Relaxed structures from a DFT study of interstitial O near the interface of HfO2/SiO2 on Si(110)

They can include metastable forms and reference structures, such as a clean host or a free molecule. Learned potentials proposed many of the starting structures, and made any amorphous part.

A periodic cell (H8Hf68O261Si244), relaxed in HSE06:
581
Lattice="10.8885 11.549 0 -10.8885 11.549 0 -0.6497 0.8591 35.8661" pbc="T T T"
Si 2.39 5.838 0.19
Si 2.394 17.397 0.19
Si -2.888 5.992 0.308
Si 1.171 7.893 0.331
Si -4.187 7.969 0.287
Si 6.703 7.967 0.274
Si 2.54 9.848 0.25
Si -8.349 9.856 0.261
Si 7.897 10.029 0.348
Si -2.875 17.542 0.278
Si 1.174 19.451 0.341
Si -2.982 10.022 0.357
Si -4.127 15.495 0.358
Si 6.756 15.5 0.371
Si 6.495 11.922 0.531
Si -2.783 13.586 0.539
Si 8.104 13.589 0.532
Si -8.302 13.666 0.489
Si 2.585 13.675 0.474
Si 1.109 3.923 0.565
Si -9.665 11.762 0.573
Si 1.232 11.762 0.569
Si -4.381 11.908 0.566
Si 1.108 15.482 0.552
Si 3.923 5.952 2.091
Si 3.922 17.503 2.095
Si -5.592 7.901 2.202
Si 5.299 7.898 2.193
Si -7.006 9.791 2.236
Si 3.882 9.789 2.227
Si -1.554 5.97 2.288
Si -0.166 7.906 2.296
Si -1.553 9.842 2.28
Si -5.538 15.608 2.279
Si 5.344 15.606 2.287
Si -1.556 17.518 2.273
Si -0.173 19.457 2.296
Si -1.567 21.393 2.278
Si -1.457 2.09 2.435
Si -5.71 11.742 2.43
Si 5.174 11.745 2.406
Si -1.446 13.637 2.433
Si -6.955 13.716 2.392
Si 3.924 13.717 2.385
Si -0.132 0.162 2.461
Si -0.199 4.046 2.464
Si -0.118 11.709 2.464
Si -0.195 15.598 2.456
Si 2.589 5.978 4.12
Si 2.587 17.53 4.122
Si -2.885 5.988 4.218
Si -4.273 7.886 4.172
Si 1.189 7.882 4.217
Si 6.613 7.885 4.167
Si -8.328 9.787 4.206
Si -2.894 9.799 4.216
Si 2.566 9.786 4.204
Si 7.987 9.8 4.216
Si 6.634 11.726 4.245
Si -4.23 15.613 4.229
Si 6.655 15.614 4.234
Si -2.884 17.537 4.209
Si 1.184 19.432 4.218
Si 1.205 4.082 4.318
Si -9.646 11.727 4.31
Si -4.246 11.725 4.26
Si 1.247 11.725 4.316
Si -8.35 13.699 4.276
Si -2.905 13.661 4.265
Si 2.537 13.7 4.274
Si 7.976 13.661 4.268
Si 1.204 15.632 4.314
Si -1.532 5.981 6.144
Si 3.913 5.971 6.096
Si -5.612 7.886 6.103
Si 5.277 7.883 6.101
Si -6.956 9.807 6.13
Si -1.53 9.803 6.147
Si 3.934 9.806 6.129
Si 5.275 11.742 6.149
Si -5.605 15.604 6.134
Si 5.281 15.607 6.139
Si -1.533 17.53 6.138
Si 3.912 17.523 6.098
Si -1.534 21.353 6.145
Si -1.526 2.123 6.183
Si -0.17 4.061 6.226
Si -0.151 7.886 6.154
Si -5.612 11.741 6.157
Si -0.171 11.735 6.166
Si 10.716 11.736 6.163
Si -6.956 13.679 6.16
Si -1.523 13.673 6.182
Si 3.931 13.68 6.159
Si -0.169 15.611 6.223
Si -0.154 19.436 6.155
Si -2.904 5.98 8.044
Si -4.282 7.886 8.032
Si 6.607 7.885 8.031
Si -9.665 11.74 8.028
Si 1.226 11.74 8.03
Si -2.904 17.528 8.04
Si 1.207 4.046 8.143
Si 2.576 5.96 8.065
Si 1.228 7.899 8.062
Si -8.308 9.82 8.065
Si -2.916 9.804 8.063
Si 2.582 9.819 8.065
Si 7.971 9.805 8.062
Si -4.258 11.748 8.07
Si 6.629 11.749 8.065
Si -8.318 13.677 8.075
Si -2.891 13.675 8.107
Si 2.57 13.678 8.074
Si 7.996 13.676 8.108
Si -4.254 15.596 8.059
Si 1.207 15.597 8.141
Si 6.634 15.597 8.062
Si 2.575 17.511 8.066
Si 1.227 19.449 8.061
Si -1.475 5.996 9.903
Si -0.192 11.726 9.865
Si -1.476 17.544 9.9
Si -0.194 23.276 9.864
Si -1.487 2.121 10.013
Si 3.912 5.929 10.028
Si -5.645 7.884 9.951
Si -0.139 7.916 9.966
Si 5.244 7.884 9.952
Si -6.982 9.824 10.028
Si -1.537 9.814 9.97
Si 3.908 9.824 10.028
Si -5.624 11.75 9.979
Si 5.263 11.751 9.975
Si -6.998 13.683 10.022
Si -1.484 13.67 10.012
Si 3.89 13.684 10.021
Si -5.585 15.575 10
Si 5.303 15.576 10.002
Si 3.912 17.479 10.03
Si -0.141 19.465 9.964
Si -1.539 21.364 9.969
Si -0.164 4.07 10.07
Si -0.164 15.619 10.068
Si -9.77 11.731 11.747
Si 1.121 11.73 11.748
Si -2.803 5.999 11.79
Si -4.187 7.879 11.774
Si 6.701 7.879 11.777
Si -4.22 11.768 11.849
Si 6.665 11.769 11.847
Si -8.524 13.716 11.847
Si 2.365 13.717 11.846
Si -4.034 15.572 11.792
Si 6.854 15.572 11.796
Si -2.803 17.548 11.788
Si 1.241 7.865 11.873
Si -2.856 9.823 11.929
Si 8.029 9.825 11.928
Si 1.239 19.413 11.871
Si 2.542 5.938 11.981
Si -8.375 9.841 11.96
Si 2.518 9.841 11.964
Si -2.785 13.607 11.971
Si 8.103 13.606 11.974
Si 2.541 17.487 11.983
Si 1.027 4.068 12.122
Si 1.027 15.617 12.121
Si -5.516 15.653 13.514
Si 5.371 15.652 13.518
Si -5.738 11.984 13.596
Si 5.15 11.985 13.597
Si -7.051 13.895 13.588
Si 3.835 13.895 13.589
Si -5.508 8.009 13.669
Si 5.383 8.009 13.676
Si -6.796 9.923 13.728
Si 4.095 9.923 13.737
Si -0.137 11.713 13.691
Si -0.139 23.259 13.693
Si -1.612 5.994 13.792
Si 4.072 6.008 13.788
Si -0.081 7.78 13.778
Si -1.401 9.688 13.828
Si -1.612 17.541 13.791
Si 4.071 17.556 13.79
Si -0.084 19.33 13.775
Si -1.405 21.236 13.827
Si -1.671 1.898 14.103
Si -0.451 3.99 14.137
Si -1.672 13.447 14.099
Si -0.451 15.539 14.138
O -9.665 11.857 14.662
O 1.224 11.869 14.662
H 5.87 12.239 14.846
H -2.601 6.202 14.885
H -5.028 12.228 14.852
H -2.604 17.75 14.883
O -4.541 8.343 14.953
O 6.347 8.336 14.964
O -7.59 14.335 15.115
O 3.294 14.335 15.116
O 0.826 7.795 15.181
O -5.252 15.51 15.18
O 5.633 15.508 15.185
O 0.823 19.347 15.178
O 3.513 5.477 15.277
O -2.144 9.336 15.263
O 3.511 17.027 15.28
O -2.145 20.882 15.264
O -7.037 9.709 15.354
O 3.849 9.707 15.362
O -2.643 13.025 15.389
O 8.247 13.028 15.396
O 0.237 4.233 15.643
O 0.236 15.778 15.646
Si -6.773 15.585 15.829
Si 4.111 15.584 15.832
Si -3.618 9.235 15.924
Si 7.27 9.236 15.929
O -4.038 10.796 16.108
O 6.85 10.798 16.1
Si -9.64 11.53 16.231
Si 1.248 11.534 16.229
O 0.428 10.148 16.358
O 0.426 21.695 16.371
Si 0.917 8.62 16.557
Si -3.266 12.138 16.62
Si 7.622 12.136 16.622
Si 0.919 20.167 16.556
Si -7.449 9.905 16.88
Si 3.437 9.909 16.888
O -8.197 11.343 16.916
O 2.69 11.348 16.917
O -10.381 12.693 17.006
O 0.502 12.688 17.011
Si -0.14 4.502 17.18
O 2.41 8.679 17.178
Si -0.142 16.047 17.183
O 2.415 20.222 17.168
O -1.498 5.379 17.344
O -3.7 8.495 17.341
O -1.497 16.929 17.344
O 7.192 8.513 17.354
O -6.829 15.476 17.417
O 4.051 15.471 17.42
O -4.341 12.977 17.519
O 6.544 12.968 17.526
O 8.792 11.649 17.632
O -2.095 11.655 17.631
O -0.058 8.035 17.674
O -0.045 19.572 17.677
O -0.468 3.165 18.018
O 1.043 5.262 17.981
O -0.472 14.711 18.02
O 1.044 16.802 17.986
O -6.369 9.915 18.084
O 4.517 9.927 18.092
Si 0.485 1.934 18.388
Si 0.479 13.478 18.393
O -3.837 5.89 18.638
O -3.832 17.45 18.643
Si -2.249 5.756 18.701
Si -2.244 17.313 18.701
O -8.948 13.874 18.993
O 1.934 13.863 18.999
Si -4.36 13.366 19.1
Si 6.525 13.356 19.107
O -1.905 7.331 19.152
Hf -4.03 7.943 19.171
Si -0.409 8.008 19.227
O -1.898 18.887 19.151
Hf -4.024 19.502 19.184
Si -0.398 19.555 19.23
O -3.57 14.73 19.337
O 7.31 14.723 19.34
Hf -7.222 15.282 19.333
Hf 3.655 15.267 19.335
Hf -1.765 11.141 19.486
Hf 9.136 11.137 19.487
O -0.097 1.023 19.629
Si 1.244 5.548 19.584
Si -6.658 9.489 19.642
O -0.106 12.569 19.635
Si 1.243 17.088 19.59
O -6.107 7.916 19.661
O 4.784 7.928 19.667
Si 4.24 9.505 19.654
O -5.865 13.623 19.74
O 5.017 13.61 19.746
O 2.829 5.577 19.808
O 2.829 17.116 19.814
O -3.169 9.633 19.869
O 7.74 9.627 19.904
O 0.588 6.99 19.976
O -0.512 9.445 19.961
O -3.617 12.174 19.96
O 7.28 12.172 19.969
O 0.589 18.531 19.982
O -0.493 20.997 19.957
O -1.894 4.991 20.082
O -8.147 9.808 20.12
O 2.754 9.825 20.138
O -1.887 16.547 20.081
O 0.572 4.38 20.467
O 0.572 15.918 20.471
O 5.017 16.334 20.502
O -5.863 16.358 20.492
Hf -3.894 4.561 20.72
O -5.651 10.14 20.721
O 5.266 10.145 20.721
Hf -3.888 16.119 20.716
O -4.188 6.728 21.007
Hf -9.256 13.026 21.049
O -4.178 18.295 21.012
Hf 1.609 13.017 21.066
O -7.871 14.513 21.113
O 2.997 14.503 21.119
Hf 4.497 6.665 21.416
Hf 4.496 18.2 21.416
O -1.855 11.297 21.525
O 9.059 11.299 21.52
Hf -3.972 10.773 21.59
Hf 6.934 10.788 21.61
O -7.696 12.046 21.782
O 3.168 12.043 21.808
Hf -0.791 4.665 21.92
Hf -0.794 16.21 21.921
O 3.089 7.978 22.021
O -10.141 11.227 21.966
O 0.716 11.207 21.984
Hf -6.288 13.667 21.973
Hf 4.589 13.666 21.97
O 3.108 19.53 22.021
O -1.341 7.458 22.095
Hf -8.385 10.012 22.13
Hf 2.476 10.005 22.145
O -4.489 14.623 22.052
O 6.394 14.619 22.063
O -1.346 19.031 22.092
Hf -0.9 9.443 22.227
Hf -0.879 21.007 22.229
O -2.811 5.037 22.513
O -2.808 16.598 22.503
O -3.1 9.216 22.582
O -5.221 12.018 22.626
O 5.648 12.021 22.617
O -3.067 20.805 22.649
O -1.438 2.891 22.709
O -1.452 14.439 22.708
O 1.034 2.187 22.796
O 3.408 5.588 22.778
Hf -3.15 7.13 22.805
O 1.001 13.72 22.812
O 3.397 17.137 22.788
Hf -3.145 18.694 22.81
O 0.942 8.786 22.937
O 0.966 20.347 22.923
O 0.518 5.551 22.987
O 0.511 17.12 22.976
O -5.277 7.395 23.102
O 5.608 7.419 23.096
Hf -0.706 0.901 23.219
Hf -0.759 12.436 23.237
Hf 1.779 6.981 23.441
Hf 1.784 18.54 23.442
O 3.758 14.447 23.717
Hf 7.579 14.44 23.745
O -7.121 14.467 23.706
O -7.096 10.028 23.756
O 3.746 10.019 23.776
O 8.233 12.497 23.828
Hf -3.322 14.457 23.755
O -1.101 10.499 23.888
O -2.662 12.53 23.89
O -1.009 22.084 23.885
O -4.901 16.207 24.441
O 5.971 16.23 24.457
Hf -6.863 16.425 24.526
Hf 4.007 16.396 24.528
Hf -6.008 8.493 24.616
Hf 4.869 8.492 24.629
O -4.604 10.124 24.632
O 6.235 10.136 24.604
Hf -5.916 11.679 24.573
Hf 4.924 11.684 24.556
O -2.551 6.726 24.748
Hf -8.952 13.876 24.724
Hf 1.89 13.862 24.729
O -2.543 18.208 24.73
O 3.325 7.095 24.821
O -4.84 13.421 24.812
O 6.074 13.392 24.807
O 3.335 18.669 24.826
O -10.652 12.739 24.985
O 0.185 12.711 25.007
O 3.093 12.342 25.242
O 2.126 4.303 25.28
Hf 8.26 10.619 25.309
O -7.746 12.345 25.251
O 2.08 15.843 25.259
O 0.696 18.377 25.349
O 0.699 6.81 25.357
Hf -2.612 10.537 25.412
O -2.945 3.523 25.638
O -2.943 15.058 25.66
O -5.034 18.607 25.935
O -1.349 20.709 25.902
Hf -3.739 5.456 26.005
O -5.026 7.088 25.997
O -1.203 9.2 25.991
Hf -3.737 16.983 25.999
Hf -1.08 7.329 26.115
Hf -1.106 18.867 26.095
O 8.962 12.079 26.386
O -1.987 12.015 26.479
O -6.387 9.229 26.589
O 4.519 9.194 26.622
O -5.642 11.809 26.638
O 5.172 11.795 26.62
O 3.885 16.972 26.65
O 3.922 5.44 26.685
Hf 6.43 13.921 26.736
Hf 1.772 5.71 26.817
Hf -4.455 13.901 26.754
Hf 1.746 17.241 26.796
O -9.273 13.614 26.88
O 1.581 13.62 26.881
O 7.362 10.145 27.015
Hf -10.974 12.092 27.031
O -3.529 9.859 27.082
Hf -0.098 12.074 27.056
O -6.479 14.118 27.234
O 4.397 14.135 27.18
O -2.294 6.139 27.321
O -2.317 17.69 27.319
O -9.155 10.836 27.372
O 1.743 10.841 27.379
Hf -7.638 12.355 27.407
Hf 3.232 12.37 27.405
O -4.662 15.839 27.423
O 6.226 15.843 27.405
Hf -6.436 7.34 27.457
Hf 4.521 7.305 27.485
O 0.162 4.691 27.572
O 2.482 7.552 27.619
O 0.134 16.251 27.57
O 2.439 19.099 27.612
Hf -5.182 10.206 27.91
Hf 5.713 10.25 27.892
O -0.095 7.42 27.974
O -0.145 19 27.964
Hf 1.158 9.035 28.283
Hf 1.117 20.599 28.278
Hf 4.387 15.743 28.422
O -0.415 1.769 28.474
O 2.471 4.557 28.473
O 6.186 8.238 28.49
O -0.472 10.455 28.499
O -4.052 13.172 28.513
O 6.797 13.198 28.502
O -0.427 13.314 28.486
Hf -6.481 15.742 28.454
O 2.449 16.118 28.466
O -0.518 21.995 28.468
Hf 1.045 3.054 28.692
Hf 1.022 14.618 28.697
O -5.552 8.505 28.934
Hf -1.113 5.676 28.975
O -6.612 11.425 29.009
O 4.282 11.472 29.004
Hf -1.142 17.249 28.976
O 4.892 17.617 29.031
O -6.034 17.627 29.133
O 4.987 8.658 29.24
O -8.26 13.375 29.269
O 2.62 13.408 29.261
O 8.019 11.318 29.638
O -2.63 4.626 29.721
O -2.818 11.3 29.682
O -2.641 16.17 29.722
Si -1.42 22.184 29.815
Si -1.353 10.65 29.855
Si -3.573 12.699 29.968
Si 7.29 12.722 29.952
O 0.194 4.334 30.135
O 1.796 8.943 30.088
O 0.181 15.92 30.134
O 1.719 20.51 30.091
O -6.223 14.83 30.347
O 4.665 14.857 30.322
O -1.794 20.731 30.32
O -1.647 9.188 30.374
O -1.167 6.75 30.632
Hf -5.535 7.229 30.635
Hf -6.797 12.665 30.589
Hf 4.087 12.7 30.587
O -2.565 13.746 30.643
O 8.321 13.749 30.62
O -1.226 18.32 30.635
Hf 5.296 7.135 30.812
O -0.449 11.491 30.891
O -4.866 12.444 30.893
O 6.012 12.475 30.899
O -0.512 23.005 30.867
O -3.672 7.579 31.033
Si -2.724 3.749 31.062
Si -2.725 15.298 31.068
Si -2.108 7.908 31.212
O -3.736 19.09 31.186
Si -2.168 19.471 31.232
O -6.912 8.393 31.374
Si 2.351 8.471 31.549
Si 2.385 20.027 31.501
O 0.4 2.292 31.63
O 3.944 8.311 31.571
O 0.406 13.883 31.628
Si 0.04 3.877 31.7
Si 0.037 15.465 31.7
Si 5.185 15.604 31.717
O 4.832 17.152 31.71
Si -5.711 15.535 31.761
O -6.124 17.069 31.833
O 1.692 7.045 31.934
O -4.109 15.462 31.876
O 6.782 15.461 31.869
O 1.786 18.581 31.913
O -1.508 4.079 32.102
O -7.611 11.752 32.12
O 3.287 11.759 32.116
Si -11.138 12.423 32.116
Si -0.222 12.467 32.139
O -1.513 15.648 32.106
O 1.087 4.633 32.669
O 1.914 9.536 32.666
O 1.086 16.212 32.671
O 1.99 21.039 32.682
O -1.894 8.302 32.766
O -6.442 14.564 32.85
O 4.428 14.665 32.827
O -1.866 19.92 32.757
O 9.268 12.649 32.937
O -1.606 12.664 32.946
Si -8.626 11.012 33.138
Si 2.266 11.037 33.14
O -10.048 11.761 33.088
O 0.874 11.845 33.13
Si 1.245 6.167 33.201
Si 1.278 17.747 33.188
O -0.221 6.562 33.719
O -0.188 18.178 33.68
Si -1.329 7.651 34.105
Si -1.31 19.243 34.089
O 2.247 6.393 34.476
Si -1.935 12.69 34.518
Si 8.963 12.691 34.514
Si -6.529 14.564 34.479
Si 4.358 14.612 34.455
O 2.263 17.96 34.479
O -8.166 10.939 34.702
O 2.741 10.925 34.699
O -2.507 6.886 34.897
H 5.153 8.799 34.949
O -2.725 11.323 34.906
O 8.175 11.326 34.914
O -2.754 14.029 34.939
O 8.153 14.032 34.943
O 2.818 14.616 34.939
O -2.486 18.456 34.87
H -5.733 8.801 34.958
O -0.639 8.801 35.012
O 5.04 13.244 35.008
O -8.073 14.594 34.951
O -5.765 15.919 34.96
O 5.118 15.957 34.966
O -0.633 20.378 35.021
O -5.856 13.204 35.05
O -0.503 1.236 35.232
H -0.488 4.595 35.299
O -0.527 12.785 35.26
H -0.49 16.172 35.282
